First-principles data

formula & symmetry & functional & remark & result \\
\hline
Th2Zn17 & R-3m & r²SCAN & - & electrons per atom (filled shells, Th 6d) 4.2; band centre from the Fermi level (filled shells, Th 6d) -2.50 eV; electrons per atom (filled shells, Th 5f) 0.5; band centre from the Fermi level (filled shells, Th 5f) -1.61 eV; electrons per atom (filled shells, Zn 3d) 10; band centre from the Fermi level (filled shells, Zn 3d) -7.88 eV \\
ZrFeSi2 & Cmce & r²SCAN & metallic, and in good metals electrons carry most of the heat & bulk over shear modulus 1.34; longitudinal sound speed 6.90 km/s; transverse sound speed 4.22 km/s; mean sound speed 4.66 km/s; Debye temperature 571 K; minimum lattice thermal conductivity 1.4 W/(m K) \\
Ba2Zn3 & Immm, No. 71 & r²SCAN & - & wavelength (dip in reflectance) 440 nm; reflectance (dip in reflectance) 42 % \\
CeYAs2 & R-3m, No. 166 & r2SCAN+rVV10 & - & site moments (Ce) 0.89 μB \\
Na3Sn4Cl12 & Im-3, No. 204 & r2SCAN+rVV10 & - & mean Bader charge (Na) 0.90 e; mean Bader charge (Sn) 1.44 e; mean Bader charge (Cl) -0.71 e \\
LuCrO2 & P2/c, No. 13 & r²SCAN & - & mean spins with what they induce (Cr) 4.28 μB \\
Sc12Ni6P & Im-3, No. 204 & r²SCAN & - & elastic constant (C11) 131 GPa; elastic constant (C12) 57.3 GPa; elastic constant (C44) 28.4 GPa \\
Hf4IrGa3 & Pmm2, No. 25 & r²SCAN & - & electrons per atom (filled shells, Ga 4p) 2.5; band centre from the Fermi level (filled shells, Ga 4p) -2.85 eV \\
CaPd3Sn2 & Pnma & r²SCAN & - & states at Fermi level with spin-orbit coupling 0.41 per eV per atom \\
ErCo3B2 & P6/mmm, No. 191 & r²SCAN & - & states at the Fermi level 0.34 per eV per atom \\
MnIn2AlSe6 & C2/c, No. 15 & r2SCAN+rVV10 & - & site moments (Mn) 3.90 μB \\
CeGdCu2O2Se2 & P4mm, No. 99 & r²SCAN & - & field gradient Vzz (Gd) 15.6 ×10²¹ V/m²; field gradient's asymmetry (Gd) 0.06; quadrupole coupling size (Gd) 478 MHz; highest NQR line (Gd) 239 MHz; field gradient Vzz (Cu) 0.49 ×10²¹ V/m²; field gradient's asymmetry (Cu) 0.09 \\
Mg5Rh6Zn & Immm, No. 71 & r²SCAN & - & unscreened plasma energy of free electrons 6.34 eV; least unscreened plasma energy over polarisations 6.05 eV; lowest plasmon 15.62 eV; plasmonic quality −ε1/ε2 at 633 nm 0.47; sunlight absorbed by an opaque piece 32 %; daylight through a 10 nm film 37 % \\
Sc2Mn2Ni15 & R-3m & r²SCAN & - & magnetisation 0.75 T; spin polarisation at Fermi level -65 % \\
Ca3(BO3)P & P63/mmc, No. 194 & r²SCAN & - & mean Bader basin volume (Ca) 13.5 Å³; mean Bader basin volume (B) 1.6 Å³; mean Bader basin volume (P) 45.2 Å³; mean Bader basin volume (O) 14.7 Å³ \\
NiSbTe & Pmn21, No. 31 & r²SCAN & - & electrons per atom (filled shells, Te 5s) 1.9; band centre from the Fermi level (filled shells, Te 5s) -12.04 eV; electrons per atom (filled shells, Te 5p) 4.2; band centre from the Fermi level (filled shells, Te 5p) -3.88 eV \\